At the DFT-PBE level, a (111) thin film of NiAs2 (nickel diarsenide) (roughly 10 Å in thickness, outermost As sites occupied by Sb) shows a mean distance to the closest neighbouring atom of 2.541 Å, a separation of the outermost nuclei along the surface normal of 9.015 Å and a nearest-neighbor distance between a substituted site and the rest of the film of 2.674 Å. At the DFT-PBE level, a (11-20)-oriented surface of ordered In0.5Al0.5Bi in R-3m, #166 (4.3 Å thick) shows a mean distance to the closest neighbouring atom of 2.834 Å, a slab thickness d between the centres of the outermost atoms of 3.474 Å and a smallest interatomic separation of 2.831 Å. According to DFT-PBEsol, a (110)-oriented surface of antifluorite dimagnesium stannide in Fm-3m, #225 (11.9 Å thick) has a mean distance to the closest neighbouring atom of 2.887 Å, a slab thickness d between the centres of the outermost atoms of 9.895 Å and a smallest interatomic separation of 2.853 Å. According to DFT-PBEsol, a (110)-oriented surface of L10 CoNi (5.1 Å thick) has a mean distance to the closest neighbouring atom of 2.399 Å, a slab thickness d between the centres of the outermost atoms of 3.375 Å and a smallest interatomic separation of 2.391 Å.